Simulation summary

D019 SnFe3, point defect Cd_Fe, substitution level 1/18 by DFT-r2SCAN => substitution energy 1.2 eV
Pb6STe5 in No. 2, point defect Na_Pb (next to 1 S and 5 Te), substitution level 1/12 by PET-MAD-S 1.6 (machine-learned potential) => substitution energy -1.2 eV